| compound | space group | case | theory | remark | result |
|---|---|---|---|---|---|
| GaFe<sub>7</sub>N<sub>2</sub> | P4/mmm, No. 123 | - | PBEsol+DMFT | - | largest lasting moment of a d shell in the paramagnet 2.686 μB; largest instantaneous moment of a d shell 2.864 μB |
| Zr3Rh2Cu | P4/mmm | - | PBEsol+DMFT | - | largest lasting moment of a d shell in the paramagnet 0.086 μB; largest instantaneous moment of a d shell 1.233 μB; mass enhancement of the quasiparticles 1.034 |
| Mn<sub>6</sub>PdFe<sub>2</sub> | C2/m, No. 12 | - | PBEsol+DMFT | not the ground state | largest lasting moment of a d shell in the paramagnet 1.753 μB; largest instantaneous moment of a d shell 2.632 μB; mass enhancement of the quasiparticles 2.558 |
| Ga<sub>6</sub>CoLa | P4/mmm, No. 123 | - | PBEsol+DMFT | - | largest lasting moment of a d shell in the paramagnet 0.154 μB; largest instantaneous moment of a d shell 1.356 μB; mass enhancement of the quasiparticles 1.158 |
| orthorhombic CrB | - | under +4.5% shear between [001] and [100] | PBEsol+DMFT | - | largest lasting moment of a d shell in the paramagnet 0.231 μB; largest instantaneous moment of a d shell 1.871 μB; mass enhancement of the quasiparticles 1.257 |
| Cr<sub>5</sub>Se<sub>4</sub> | I4/m, No. 87 | - | PBEsol+DMFT | - | largest lasting moment of a d shell in the paramagnet 0.473 μB; largest instantaneous moment of a d shell 1.951 μB |
| La3Pd2O7 | I4/mmm | - | PBEsol+DMFT | - | largest lasting moment of a d shell in the paramagnet 0.229 μB; largest instantaneous moment of a d shell 1.147 μB; mass enhancement of the quasiparticles 1.431 |
| Al<sub>5</sub>RhTa | P4/mmm, No. 123 | - | PBEsol+DMFT | - | largest lasting moment of a d shell in the paramagnet 0.000 μB; largest instantaneous moment of a d shell 1.067 μB; mass enhancement of the quasiparticles 1.006 |